DFT results

DFT (r2SCAN) run on InS (space group No. 225) finished: B0 = 66 GPa
DFT-PBE run on KYO2 (space group R-3m) finished: static εr = 15.3
DFT-PBE run on SbTaO4 (space group No. 65) (remark: without LO-TO splitting) finished: top zone-centre optical mode = 706 cm⁻¹
DFT-PBEsol run on ScBi2FeO6 (space group R3), +1.5% uniaxial strain along [0001] (remark: not the ground state) finished: net magnetic moment μ = 0.50 μ_B/atom
MS2 run on In2CuLiSe4 (space group No. 82) finished: directional harmonic mean hole mass ⟨1/mh*⟩⁻¹ = 0.329 m0
PET-OMAD-S (machine-learned potential) run on MoHfN (space group No. 156) finished: lowest ω_opt(Γ) (< 0 if imaginary) = 109.0 cm⁻¹
PET-MAD-S 1.6 (machine-learned potential) run on NbTaLi2O6 (space group No. 146), -0.8% uniaxial strain along [11-20] finished: energy relative to the unstrained structure = 0.348 meV per atom, σ (uniaxial, tension positive) = -1.427 GPa
DFT-PBE run on Cu2HfSc (space group No. 123), +0.5% uniaxial strain along [100] finished: cell volume per atom = 17.2 Å3/atom
WC run on Hg2SSe (space group No. 156), +1% uniaxial strain along [0001] finished: theoretical energy gap = 0.00 eV
DFT (r2SCAN) run on BiCd3SbAs2 (space group No. 187) finished: density ρ = 5.696 g cm⁻³, mean nearest-neighbor separation = 2.711 Å, unit cell dimension a = 4.944 Å, c = 11.26 Å, ⟨dNN⟩ (Sb site, 5-fold coordination) = 2.907 Å
PBE+U run on Ni3Gd4C5 (space group No. 12) finished: unit cell dimension a = 11.47 Å, unit cell dimension b = 3.722 Å, c = 9.348 Å, ∠(a, c) of the conventional cell = 113.5 deg
DFT-PBEsol run on ZrSiC2 (space group No. 8) finished: theoretical energy gap = 0.41 eV
DFT (LDA) run on ZrPdS4 (space group P2/m) finished: ΔEf = -0.95 eV atom⁻¹
DFT (r2SCAN) run on WGe2 (space group No. 139) finished: average DOS within approximately ±0.2 eV of the Fermi level = 0.203 states/eV per atom, average vF = 4.722 10⁵ m/s
DFT-PBEsol run on Al5PAs4 (space group No. 160) finished: ΔEf = -0.46 eV atom⁻¹
DFT (r2SCAN) run on Zn2CdSe3 (space group No. 156), +1.5% uniaxial strain along [11-20] finished: CBM effective mass = 0.12 m0
rev-vdW-DF2 run on AlGaNSb (space group No. 25) finished: cell volume per atom = 18.7 Å3/atom
GFN1-xTB (tight binding) run on AlInP2 (space group No. 156), +1% uniaxial strain along [1-100] finished: cell volume per atom = 24.1 Å3/atom
DFT-PBEsol run on HfZrO4 (space group No. 115), -1% biaxial strain in the (001) plane finished: theoretical energy gap = 4.30 eV
DFT-PBEsol run on Zr4CN2 (space group No. 139), +3% uniaxial strain along [110] finished: unit cell dimension a = 4.613 Å, c = 9.235 Å, density ρ = 6.849 g cm⁻³, mean nearest-neighbor separation = 2.262 Å, smallest first-neighbour distance of zirconium = 2.201 Å, longest center-to-vertex distance in the Zr coordination polyhedron = 2.309 Å
DFT (LDA) run on WTiN (space group No. 157), +1.2% biaxial strain in the (0001) plane finished: average DOS within approximately ±0.2 eV of the Fermi level = 0.449 states/eV per atom
MACE-MPA-0+D3(BJ) (machine-learned potential) run on Al2SeS (space group R3m) finished: Hill shear modulus = 21.85 GPa, modulus of elasticity (Hill average) = 54.65 GPa, elastic stiffness coefficient c11 = 100.3 GPa, elastic stiffness coefficient c12 = 32.31 GPa, elastic stiffness coefficient c13 = 13.51 GPa, elastic stiffness coefficient c33 = 43.67 GPa
DFT-PBE run on CoMo2 (space group No. 225) finished: cell volume per atom = 15.7 Å3/atom
PET-OMat-S (machine-learned potential) run on BiFeI (space group No. 31) finished: cell volume per atom = 24.6 Å3/atom
optB88-vdW run on Cu2H2OS (space group No. 6), +1.6% biaxial strain in the (001) plane, other dimensions held (remark: doubtful: it relaxed to a cell whose proportions differ from the given one's by over 8%) finished: energy relative to the unstrained structure = 2.612 meV per atom, mean in-plane stress (negative in compression) = 2.197 GPa
DFT-PBE run on GaIn3As4 (space group No. 215) finished: cell volume per atom = 28.1 Å3/atom
DFT (r2SCAN) run on SnGeTe2 (space group No. 166), +1.6% biaxial strain in the (0001) plane finished: unit cell dimension a = 4.428 Å, c = 21.15 Å, density ρ = 6.193 g cm⁻³, mean nearest-neighbor separation = 3.073 Å, smallest first-neighbour distance of germanium = 3.039 Å, longest center-to-vertex distance in the Ge coordination polyhedron = 3.039 Å
DFT-PBE run on Al8CuAg3 (space group No. 21) (remark: doubtful) finished: average DOS within approximately ±0.4 eV of the Fermi level = 0.302 states/eV per atom
DFT-PBE run on AuCoFe2 (space group No. 123) finished: ΔEf = 0.11 eV atom⁻¹
PET-OMAD-S (machine-learned potential) run on Na3As-type Na3P finished: Hill shear modulus = 14.62 GPa, modulus of elasticity (Hill average) = 36.58 GPa, elastic stiffness coefficient c11 = 48.01 GPa, elastic stiffness coefficient c12 = 20.39 GPa, elastic stiffness coefficient c13 = 6.09 GPa, elastic stiffness coefficient c33 = 59.72 GPa
HSE03 run on In2SeS, 2D sheet, -1% biaxial strain in its plane (remark: doubtful) finished: conduction band minimum below the vacuum level = 4.34 eV
HSE06@PBE run on SnCa2O4 (space group No. 55), +3.6% shear strain between [100] and [010] finished: theoretical smallest valence-to-conduction band gap at the same k-point = 4.521 eV [experimental value: unstrained SnCa2O4 (Pbam): band gap 5.05 eV]